Simulation summary

With harmonic transition-state theory on optB88-vdW//rev-vdW-DF2, we obtain for the reaction Ir(cod)(Cp)* + O* → Ir(cyclo[CCHCHCHCH])(cod)* + OH* on Ir(111) precovered with 7.4 O per nm² (1.61 nm² cell, cod: 1,5-cyclooctadiene) (remark: the same calculation in rev-vdW-DF2 missed its lab check on clean surfaces' barriers; a lower path, on which other bonds change too, may exist; may be too fast, as any rise to the separated fragments isn't counted) a log10 of the forward rate constant in s⁻¹ at 200 °C, per site at unit coverages of 6.1, a log10 of the forward rate constant in s⁻¹ at 300 °C, per site at unit coverages of 7.3 and a log10 of the forward rate constant in s⁻¹ at 400 °C, per site at unit coverages of 8.2.
Calculations on the reaction Rh(Cp)* → Rh* + (Cp)* on Rh(100) with harmonic transition-state theory on r²SCAN+rVV10//rev-vdW-DF2 (remark: the same calculation in rev-vdW-DF2 missed its lab check on barriers) yield a log10(k_f/s⁻¹) at 200 °C of 6.9, a log10(k_f/s⁻¹) at 300 °C of 7.7, a log10(k_f/s⁻¹) at 400 °C of 8.3 and a log₁₀(k_−1/s⁻¹), reverse step, per site with θ = 1 for each reacting adsorbate, T = 300 °C of 3.3.
Calculations on the reaction MoCp2Cl2* → Mo(cyclo[CCHCHCHCH])CpCl2* + H* on Mo(110) precovered with 11.4 H per nm² (1.75 nm² cell) with harmonic transition-state theory on optB88-vdW//rev-vdW-DF2 (remark: the same calculation in rev-vdW-DF2 missed its lab check on clean surfaces' barriers; an adsorbed state may be short-lived; may be too fast, as any rise to the separated fragments isn't counted) yield a log10(k_f/s⁻¹) at 200 °C of 3.2, a log10(k_f/s⁻¹) at 300 °C of 4.9 and a log10(k_f/s⁻¹) at 400 °C of 6.1.